Simulation summary

At the DFT-PBEsol level, BaSrTi2O6 [Cm] shows a mean electron effective mass of 0.77 m_e.

According to DFT-PBEsol, HfGeSi2O8 [Imm2] (+1% biaxial strain in the (001) plane) has a mean electron effective mass of 0.36 m_e.

According to DFT-PBE, Cu2AlGaO4 [P-3m1] ((10-10)-plane biaxial strain: -2.4%, cell clamped out of plane) has a mean electron effective mass of 0.57 m_e.

At the DFT-PBEsol level, HfGe2TiO8 [C2/m] (biaxially strained by -1% in the (010) plane) shows a mean electron effective mass of 0.47 m_e.

According to PBE+D3(BJ), Ga3SeS2 [C2/m] (biaxially strained by -0.8% in the (010) plane) has a mean electron effective mass of 0.16 m_e.

At the rev-vdW-DF2 level, Ge4S2SeTe [Pm] (biaxially strained by +3% in the (001) plane) shows a mean electron effective mass of 0.27 m_e.

According to DFT-PBEsol, ordered Mg0.25Zn0.75O [P3m1] has a mean electron effective mass of 0.20 m_e.

At the GLLB-SC level, BaSrHf2O6 [P4/mmm] (+4.5% shear deformation between [110] and [001]) (remark: doubtful: the result may have an error that comes from the set-up or the analysis) shows a mean electron effective mass of 0.55 m_e.

At the DFT (LDA) level, ordered Sn0.75Ge0.25O [Cm] shows a mean electron effective mass of 0.31 m_e.

At the SCAN level, ordered Sn0.5Ge0.5O2 [P2/c] (biaxially strained by +2% in the (001) plane) shows a mean electron effective mass of 0.18 m_e.

At the DFT-PBE level, a two-dimensional crystal of ordered WSe1.5Te0.5 (biaxial in-plane strain ε = +3.2%) shows a mean electron effective mass of 0.31 m_e.

According to DFT-PBE, HfZrGe2O8 [C2/m] (ε_[010] = +1.5%, uniaxial) has a mean electron effective mass of 0.33 m_e.

According to DFT-PBEsol, Cd3ZnS3Se [Pm] has a mean electron effective mass of 0.11 m_e.

At the DFT-PBE level, In3Ga2Al2P7 [R3m] shows a mean electron effective mass of 0.13 m_e.

According to DFT (r2SCAN), thiogallate-type CdAl2S4 (biaxially strained by +2.4% in the (110) plane) has a mean electron effective mass of 0.28 m_e.

According to LAK, Mg3HgSTe3 [Pmm2] (ε_[100] = +1%, uniaxial) has a mean electron effective mass of 0.22 m_e.

According to AM05, SnSi5Ge6 [C2] (remark: doubtful) has a mean electron effective mass of 0.28 m_e.

At the DFT-PBEsol level, ScInSi2O7 [C2/m] shows a mean electron effective mass of 0.48 m_e.

According to PBEsol+D3, GaAlP2 [Cm] (+2.4% uniaxial strain along [010], other dimensions held) (remark: doubtful) has a mean electron effective mass of 0.33 m_e.

According to LAK, ordered Sc0.75Al0.25N [R-3m] (under uniaxial strain of -1.5% in the [11-20] direction, other dimensions fixed) (remark: doubtful) has a mean electron effective mass of 0.33 m_e.

At the DFT-PBEsol level, a two-dimensional crystal of ScGe2SbS5 (biaxial in-plane strain ε = +1.5%) shows a mean electron effective mass of 2.03 m_e.

According to DFT-PBEsol, a two-dimensional crystal of BaBrI has a mean electron effective mass of 0.85 m_e.

According to DFT-PBE, Ba3SnTi2O9 [P4/mmm] has a mean electron effective mass of 0.67 m_e.

According to DFT-PBE, Al2GaP2As [Cm] has a mean electron effective mass of 0.18 m_e.